At the hybrid DFT (HSE06) level, a tetragonal LaYGa2(110) slab (P4/mmm) (15.3 Å thin film) shows a theoretical band gap Eg of 0.00 eV.
According to RS-DDH, triclinic InPS3Se (P1) has a theoretical largest gap near EF of 3.513 eV and a theoretical occupied-unoccupied gap of 3.513 eV.
According to DFT (r2SCAN), monoclinic ordered Ga0.75In0.25As0.75Sb0.25 (Cm) (remark: doubtful) has an absorption index k at 589 nm of 0.949.
According to HISS, orthorhombic Ti4CuAg5 (Amm2) (remark: doubtful) has a volume per atom of 17.3 Å3/atom.